Simulation summary

Calculations on ordered BaSe0.25S1.75 (P1) with MACE-MPA-0+D3(BJ) (machine-learned potential) yield a formation energy of -1.54 eV/atom.